First-principles data

Q: What does PET-MAD, anharmonic (SCPH), on a structure that the potential relaxed and DFT didn't give for WMoO6 (No. 191) (temperature: 600)?
A: The lowest static frequency in the superlattice at 600 K by SCPH in a learned potential is -98 cm⁻¹, the static frequency of the softest mode that doubles the cell at 600 K by SCPH in a learned potential is -98 cm⁻¹, the static frequency of the lowest optical mode at Γ at 600 K by SCPH in a learned potential is -97 cm⁻¹, the static frequency of the lowest optical mode at Γ, if it's polar, at 600 K by SCPH in a learned potential is -97 cm⁻¹, the anharmonicity σ, with zero-point motion, at 600 K by SCPH in a learned potential is 0.94 and the volume at 600 K by SCPH in a learned potential is 15.01 Å³ per atom.